H_i at the Ga core of the perfect 60° dislocation in gallium arsenide (GaAs) (F-43m, no. 216) (Burgers vector 1/2⟨110⟩, line along ⟨110⟩, glide plane (111), core structure: glide set, with a 5/7 ring and a single period, one defect per 16.0 Å of line) was studied in HSE06 on r2SCAN geometries (remark: the same calculation in r2SCAN missed its lab check in Si; includes the potential of a charged line, which depends on the cell), where its segregation energy to the dislocation with E_F at VBM + 0.17 eV, sign chosen so that positive means attraction equals 0.63 eV and its segregation energy to the dislocation with E_F at VBM + 1.08 eV, sign chosen so that positive means attraction equals 1.67 eV.

Within r2SCAN, Pt on Ge's site at the 90° Shockley partial in Ge (Fd-3m) (Burgers vector 1/6⟨112⟩, line along ⟨110⟩, glide plane (111), core structure: glide set, with the double-period reconstruction, one defect per 16.1 Å of line) (remark: this method missed its lab check in Si) is found to have a segregation energy to the dislocation with E_F at VBM + 0.02 eV, sign chosen so that positive means attraction of 0.82 eV and a segregation energy to the dislocation with E_F at VBM + 0.24 eV, sign chosen so that positive means attraction of 1.00 eV.

Interstitial F at the Si core of the basal 30° Shockley partial in SiC (P63mc) (4H polytype, Burgers vector 1/3⟨1-100⟩, line along ⟨11-20⟩, glide plane (0001), core structure: glide set, with its core atoms paired along the line, one defect per 12.3 Å of line) was studied in HSE06 on r2SCAN geometries (remark: the same calculation in r2SCAN missed its lab check in Si), where its defect–dislocation binding energy at midgap E_F, q = +1 at the core and q = -1 in the bulk, positive for attraction equals 2.25 eV and its dislocation binding energy of the defect with charge +1, positive if attractive equals 3.48 eV.

Cu dopant on the Si lattice site at the Shockley partial with 90° between its line and Burgers vector in Si (Fd-3m, no. 227) (Burgers vector 1/6⟨112⟩, line along ⟨110⟩, glide plane (111), core structure: glide set, with the double-period reconstruction, one defect per 15.4 Å of line) was studied in r2SCAN (remark: this method missed its lab check), where its segregation energy to the dislocation with E_F at VBM + 0.07 eV, sign chosen so that positive means attraction equals 1.12 eV and its segregation energy to the dislocation with E_F at VBM + 0.59 eV, sign chosen so that positive means attraction equals 1.37 eV.

Interstitial F at the 60° dislocation with Burgers vector b = 1/2⟨110⟩ in Au (Fm-3m, no. 225) (1/2⟨110⟩(111) slip system, dislocation line along ⟨110⟩, one defect every 8.7 Å along the dislocation) was studied in PBEsol (remark: the same calculation in r2SCAN missed its lab check in other metals), where its E_b to the dislocation, positive if attractive equals 0.98 eV.

Ga-site Ge at a full basal ⟨a⟩ screw dislocation in gallium nitride (GaN) (P6_3mc, no. 186) (Burgers vector 1/3⟨11-20⟩, line along ⟨11-20⟩, core structure: shuffle set, in the middle of a six-membered ring, one defect per 12.7 Å of line) was studied in HSE06 on r2SCAN geometries (remark: the same calculation in r2SCAN missed its lab check in Si), where its segregation energy to the dislocation with E_F at VBM + 0.16 eV, sign chosen so that positive means attraction equals 0.09 eV and its segregation energy to the dislocation with E_F at VBM + 2.98 eV, sign chosen so that positive means attraction equals 0.75 eV.

Substitutional Cr (Ta site) at the 1/2⟨111⟩ dislocation of edge character in Ta (Im-3m, no. 229) (1/2⟨111⟩(110) slip system, dislocation line along ⟨112⟩, one defect every 8.0 Å along the dislocation) was studied in PBEsol (remark: the same calculation in r2SCAN missed its lab check), where its E_b to the dislocation, positive if attractive equals 0.62 eV.

Li interstitial at the In-core 30° Shockley partial dislocation in indium phosphide (InP) (F-43m, no. 216) (Burgers vector 1/6⟨112⟩, line along ⟨110⟩, glide plane (111), core structure: glide set, with its core atoms paired along the line, one defect per 16.7 Å of line) was studied in HSE06 on r2SCAN geometries (remark: the same calculation in r2SCAN missed its lab check in Si; includes the potential of a charged line, which depends on the cell), where its segregation energy to the dislocation with E_F at VBM + 0.83 eV, sign chosen so that positive means attraction equals 0.33 eV and its segregation energy to the dislocation with E_F at VBM + 1.33 eV, sign chosen so that positive means attraction equals 0.33 eV.